Computed values

- CH3NH(a) → CH2NH(a) + H(a) on the Al-terminated (001) face of θ-CuAl2: harmonic transition-state theory on optB88-vdW//rev-vdW-DF2 (remark: the same calculation in rev-vdW-DF2 missed its lab check on barriers; the barrier may be too low, as DFT didn't follow the whole path) lg(k_fwd/s⁻¹) at 200 °C -0.1, lg(k_fwd/s⁻¹) at 300 °C 2.2, lg(k_fwd/s⁻¹) at 400 °C 3.8, log10 of the reverse rate constant in s⁻¹ at 300 °C, per site at unit coverages 1.1